DFT results

rev-vdW-DF2 run on TiF₄/NH-terminated TiN(111), NH filling the next N layer, 1.08 intact molecules per nm² (remark: an idealized termination) finished: shortest adsorbate–surface Ti–N distance = 1.99 Å